First-principles data

Crystal; Symmetry; Case; Method; Remark; Result
MnBi2Se2Te2; P1; neutral Mn on the Bi site (Mn_Bi) (site 2 of 2), vs. pure elements, 28 atoms/cell; PET-OMat-S (machine-learned potential); doubtful: it includes the strain energy of another functional's geometry; defect formation enthalpy ΔHf 0.18 eV
zircon-type HfSiO4; -; (110)-oriented surface, 7.0 Å thin film; r2SCAN meta-GGA; -; surface energy 1.51 J/m2
MgCd4STe4; Cm; -; MACE-MPA-0 (machine-learned potential); -; "Hill-averaged shear modulus GH 12.97 GPa; VRH Young's modulus 34.80 GPa; Poisson's ratio (Voigt–Reuss–Hill average) 0.342; aggregate compressional wave velocity VP 3.294 km s⁻¹; shear sound speed (polycrystalline) 1.615 km s⁻¹; elastic Debye temperature θD 166.8 K"
ZnAl2O4; I41/amd; In substituting for Zn, 1 in 4; DFT (PBEsol); -; substitution energy 2.62 eV